Simulation summary

crystal	space group	functional	mean atomic volume [Å³ per atom]
BiGe$_{24}$Si$_{11}$O$_{71}$F	No. 1	r²SCAN	15.1
Co$_{4}$FeMn$_{3}$Sb$_{2}$	No. 139	r²SCAN	14.7
BaIrGe	P4/nmm	r²SCAN	29.0
InScSi$_{2}$Se$_{6}$	No. 146	r2SCAN+rVV10	24.7
Al$_{2}$InN$_{3}$	No. 169	r²SCAN	11.9
LiSc2Ti2N5	P-1	HSE	10.2
TaHf$_{2}$KN$_{4}$	No. 186	r²SCAN	12.8
MoMgO$_{3}$	No. 2	r2SCAN+U	10.9
PbBi6O8(SO4)3	P-1	r²SCAN	13.1
2H-niobium disulphide	-	r2SCAN+rVV10	19.6
Al$_{5}$HgMg$_{2}$BiTe$_{9}$	No. 1	r2SCAN+rVV10	32.2
Si$_{3}$TeO$_{9}$	No. 176	r²SCAN	14.6